Simulation summary

When the (111) facet of cesium hexaiodoplatinate (Fm-3m) (slab thickness = 19.5 Å) is calculated with r2SCAN, the surface energy γ is 0.08 J m-2. When a sheet of Cr<sub>2</sub>Br<sub>5</sub>Cl is calculated with PW91 (remark: doubtful), the ionization potential is 6.49 eV. When HfTiSi2 (P21/m) is calculated with PBE, the E<sub>f</sub> is -0.77 eV atom⁻¹. We ran PBE on the (110) facet of CuNiCoIr (Pmm2) (slab thickness = 4.2 Å) and found that its work function φ is 5.07 eV. We ran HSE06@PBE on a sheet of GaInSe<sub>2</sub> (P3m1) (1 monolayer) (remark: doubtful) and found that its EA is 3.93 eV. We ran PBE+D3(BJ) on As<sub>Te</sub> (site 1 of 2) in GaIn<sub>3</sub>Te<sub>2</sub>Se<sub>2</sub> (P3m1) (1/8 substitution) (remark: doubtful: the moment doesn't fit the electron count, so bands are partly filled on this k-mesh) and found that its net spin magnetization integrated over the cell is 0.783 Bohr magnetons and its maximum local spin moment is 0.062 Bohr magnetons. When In5N2As3 (R3m) is calculated with PBEsol, the unit-cell parameter a is 3.961 angstrom, the c-axis length is 49.98 angstrom, the density is 6.066 g cm⁻³, the mean nearest-neighbor separation is 2.353 angstrom and the min. internuclear distance is 2.153 angstrom. We ran r2SCAN on the (11-20) surface of α-GeTe (R3m) (6.3 Å film) and found that its computed minimum direct band gap is 0.848 eV. We ran HSE06@PBE on the (11-20) facet of α-lithium gallium oxide (slab thickness = 5.8 Å) and found that its ionization potential is 7.31 eV. When the (110) facet of ZnBeO<sub>2</sub> (I-42d) (slab thickness = 6.1 Å) is calculated with HSE06@PBE, the computed VBM–CBM gap is 4.38 eV. We ran r2SCAN on Pt<sub>3</sub>PdGe<sub>2</sub>Si<sub>2</sub> (Pm) and found that its average DOS within approximately ±0.4 eV of the Fermi level is 0.242 states/eV per atom. We ran PBEsol on the (11-20) facet of bismuth arsenide (R3m) (slab thickness = 12.6 Å) and found that its ionization potential is 4.55 eV.